crystal, symmetry, system, method, remark, isotropic hyperfine parameter a for zirconium-91 [MHz]
monoclinic ZrO2, P21/c, "Al on Zr's site next to a vacancy of O, charge +2, spin 1/2, on the O site with 3 Zr at a mean 2.09 Å, about C1 symmetry, nucleus: Zr with 6 O at 2.02 to 2.22 Å, 2.15 Å from the atom with the most spin", PBEsol on HSE06 geometries, the isotropic part is numerically unsure by about 3 MHz; the isotropic part lacks core polarization, 10.8